With r²SCAN+SOC, we obtain for BaCa₂Cl₈Sr (P2/m) a spin splitting ΔE_VB of 0.00 meV, a valence-band spin-splitting coefficient α of 0.00 eV Å, a spin-splitting energy ΔE (CB) of 0.00 meV and a spin-splitting strength α in the conduction band of 0.00 eV Å.

Calculations on Na6TiI8 (R-3m) with r²SCAN+U+rVV10 yield an electron effective mass m_n* (density of states) of 3.8 m0, an effective conduction band density of states (300 K) of 1.8e+20 cm⁻³, a splitting between the lowest CB and the next like-spin CB of 0.62 eV, an energy separation to the opposite-spin conduction band minimum of 0.81 eV, a hole effective mass m_p* of 14 m0 and a hole DOS mass m_dh of 7.7 m0.

Calculations on AgAuCu (P2₁/m) with r2SCAN yield a mean atoms-in-molecules (AIM) charge on Cu of 0.27 e, a mean atoms-in-molecules (AIM) charge on Ag of 0.11 e and a mean atoms-in-molecules (AIM) charge on Au of -0.38 e.

Calculations on AgAsHg₂O₄ (Pbam) with r2SCAN yield a 4d-projected electron count per Ag site in the occupied bands of 9.9, a band center ε_4d − E_VBM of occupied Ag states of -2.66 eV, a 5d-projected electron count per Hg site in the occupied bands of 9.9, a band center ε_5d − E_VBM of occupied Hg states of -5.72 eV, a 4s-projected electron count per As site in the occupied bands of 0.5 and a band center ε_4s − E_VBM of occupied As states of -9.10 eV.

With HSE06, we obtain for AgAmCs₂I₆ (Fm3̄m) a calculated VBM–CBM gap of 1.11 eV.

Calculations on SbTi₃ (Pmmn) with r2SCAN yield a mean Ti Bader volume of 14.3 Å³ and a mean Sb Bader volume of 28.3 Å³.

Calculations on La3Rh2Al9 (Immm) with r2SCAN yield an imaginary part of the interband dielectric function at 0.5 eV of 37, an imaginary part of the interband dielectric function at 0.75 eV of 40, an imaginary part of the interband dielectric function at 1 eV of 35, an imaginary part of the interband dielectric function at 1.25 eV of 36, an imaginary part of the interband dielectric function at 1.5 eV of 34 and an imaginary part of the interband dielectric function at 2 eV of 24.

With r2SCAN, we obtain for AlCMnMo (P3̄m1) an absolute value of eQV_zz/h at the manganese nucleus of 0.507 MHz, a max. NQR freq. (Mn) of 0.152 MHz, a main component V_zz of the EFG tensor at Al of -3.42 ×10²¹ V/m², a η of the EFG at Al of 0.00, an absolute value of eQV_zz/h at the aluminum nucleus of 12.1 MHz and a max. NQR freq. (Al) of 3.63 MHz.

With r2SCAN, we obtain for La5Sn3O (P63/mcm) a nearest-neighbour La–O distance of 2.70 Å and a nearest-neighbour La–Sn distance of 3.27 Å.

Calculations on In₂LaMg (Fm3̄m) with r2SCAN yield a dip position in the reflection spectrum of 480 nm and a reflectance at the dip of 56 %.

With r2SCAN, we obtain for C₂STeY₄ (P6̄m2) an unscreened Drude plasma energy of 1.57 eV, a smallest eigenvalue of the unscreened plasma frequency tensor of 0.55 eV, an energy of the lowest-lying plasmon of 0.55 eV, a width of the transparent region above the plasmon frequency of 0.00 eV, a solar absorptance of an opaque sample of 68 % and a visible transmittance T_vis at a film thickness of 10 nm of 46 %.

Calculations on BaC₂Mn₂ (I4/mmm) with r2SCAN yield a d ln M/d ln V of 0.87 and an inverse volume compressibility of 87.1 GPa.

Calculations on IrLaSb₂ (Cmmm) with HSE06 yield a calculated E_gap with SO coupling of 0.00 eV.

With r²SCAN+rVV10, we obtain for AsCl₄Hg₃InS (P6₃mc) a band center ε_4s − E_VBM of occupied As states of -9.51 eV, a 4p-projected electron count per As site in the occupied bands of 3.7, a band center ε_4p − E_VBM of occupied As states of -1.47 eV, a 3p-projected electron count per S site in the occupied bands of 4.9, a band center ε_3p − E_VBM of occupied S states of -2.40 eV and a 3p-projected electron count per Cl site in the occupied bands of 5.5.

With r2SCAN, we obtain for MoTi (Cmmm) a perceptual lightness L* of 82, a CIELAB red-green coordinate a* of 0.00, a b* coordinate in CIELAB colour space of 5 and a metric chroma C*_ab of 5.

Calculations on C₁₂H₁₈N₈O₆ (P1̄) with r²SCAN+SOC yield a spin splitting ΔE_VB of 0.00 meV, a valence-band spin-splitting coefficient α of 0.00 eV Å, a spin-splitting energy ΔE (CB) of 0.00 meV and a spin-splitting strength α in the conduction band of 0.00 eV Å.